Computed values

With optB86b-vdW, we obtain for ordered Hf$_{0.25}$Ti$_{0.75}$O$_2$ [C2/m] (uniaxial strain ∥ [001]: +1.5%) a hole mass (harmonic mean over directions) of 3.436 m_e. With RPBE, we obtain for RbLiIBr [R3m] a hole mass (harmonic mean over directions) of 1.330 m_e. Calculations on LaYO$_3$ [Cm] (ε$_{biax}$ = +2% in the (001) plane, all other strains zero) with DFT (LDA) (remark: doubtful) yield a hole mass (harmonic mean over directions) of 1.721 m_e. With DFT (PBE), we obtain for ordered Hf$_{0.75}$Zr$_{0.25}$O$_2$ [P$\bar{4}$3m] (remark: doubtful) a hole mass (harmonic mean over directions) of 2.198 m_e. Calculations on Sr6N2BiP [Fm-3m] with DFT (PBE) yield a hole mass (harmonic mean over directions) of 0.176 m_e, a shear modulus (Hill average) of 38.31 GPa, a Young's modulus (Hill average) of 90.03 GPa, an elastic constant C11 of 103.0 GPa and an elastic constant C12 of 17.71 GPa. Calculations on ordered Sr$_{0.5}$Ca$_{0.5}$GaHF$_4$ [I4/mmm] (-2% equibiaxial strain in (100)) with DFT (PBEsol) (remark: doubtful) yield a hole mass (harmonic mean over directions) of 8.486 m_e and an energy relative to the unstrained cell of 6.765 meV/atom. With TPSS, we obtain for ordered Cd$_{0.5}$Hg$_{0.25}$Zn$_{0.25}$S [P3m1] (+0.8% equibiaxial strain in (0001)) a hole mass (harmonic mean over directions) of 0.306 m_e. Calculations on KScZr2O6 [P4/mmm] with DFT (LDA) (remark: doubtful) yield a hole mass (harmonic mean over directions) of 1.187 m_e. With DFT (PBE), we obtain for ordered LiTa$_{0.5}$Nb$_{0.5}$O$_3$ [R$\bar{3}$] (under 8 GPa) (remark: doubtful: the k-points may have missed a band edge, or a crossing of bands) a hole mass (harmonic mean over directions) of 1.664 m_e. Calculations on ordered Sn$_{0.25}$Ge$_{0.25}$Si$_{0.5}$O$_2$ [P1] (uniaxial strain ∥ [001]: +1.5%) with DFT (PBEsol) (remark: doubtful) yield a hole mass (harmonic mean over directions) of 5.096 m_e. Calculations on TaVO$_5$ [Pm] (fixed TaNbO$_5$ cell) with DFT (r2SCAN) yield a hole mass (harmonic mean over directions) of 2.690 m_e. Calculations on TiWO$_5$ [I4mm] with DFT (PBEsol) (remark: doubtful) yield a hole mass (harmonic mean over directions) of 1.421 m_e. Calculations on rhombohedral BiFeO$_3$ [R3c] (under 15 GPa) with DFT (PBE) yield a hole mass (harmonic mean over directions) of 2.986 m_e and a largest spin moment on one atom of 3.560 μB. Measurements on BiFeO3 (R3c) at ambient pressure find an ordered moment of 3.75 μB (for Fe). With DFT (PBEsol), we obtain for ordered Hf$_{0.75}$Ti$_{0.25}$O$_2$ [P$\bar{4}$3m] (remark: doubtful) a hole mass (harmonic mean over directions) of 2.304 m_e. Calculations on alpha-NaS (ε$_{biax}$ = +2% in the (0001) plane, all other strains zero) with GLLB-SC yield a hole mass (harmonic mean over directions) of 1.259 m_e. Calculations on NaLuTi$_2$O$_6$ [Amm2] (under 2.5 GPa) with WC yield a hole mass (harmonic mean over directions) of 1.408 m_e. With DFT (LDA), we obtain for berndtite (SnS$_2$) [P$\bar{3}$m1] a hole mass (harmonic mean over directions) of 0.627 m_e. Calculations on NaZnF$_3$ [Pnma] (+1.5% equibiaxial strain in (001)) with DFT (PBE) (remark: doubtful) yield a hole mass (harmonic mean over directions) of 1.608 m_e. With DFT (PBEsol), we obtain for In$_5$AlP$_3$As$_3$ [P3m1] a hole mass (harmonic mean over directions) of 0.075 m_e, a shear modulus (Hill average) of 31.37 GPa, a Young's modulus (Hill average) of 80.84 GPa, an elastic constant C11 of 112.2 GPa and an elastic constant C12 of 42.83 GPa. Calculations on Cs$_2$BiSbO$_4$ [C2] (ordered C2 structure with 33% unlike-atom pairs) with DFT (PBEsol) (remark: doubtful) yield a hole mass (harmonic mean over directions) of 2.355 m_e. With DFT (PBE), we obtain for LaLuO$_3$ [P$\bar{3}$m1] a hole mass (harmonic mean over directions) of 3.746 m_e. With DFT (r2SCAN), we obtain for BaSnZr$_2$O$_6$ [Pmm2] (-1.2% equibiaxial strain in (010)) (remark: doubtful) a hole mass (harmonic mean over directions) of 1.984 m_e. Calculations on ordered Si$_{0.5}$Ge$_{0.5}$ [Imm2] (ε = +1.6% along [100], all other strain components zero) with DFT (PBEsol) (remark: doubtful: the gap is so narrow that the bands may be inverted) yield a hole mass (harmonic mean over directions) of 0.146 m_e. With DFT (PBE), we obtain for KY$_2$CuS$_4$ [Cmcm] (-1% equibiaxial strain in (001)) (remark: doubtful: the differences between the cells may be largely numerical noise or rounding) a hole mass (harmonic mean over directions) of 0.658 m_e.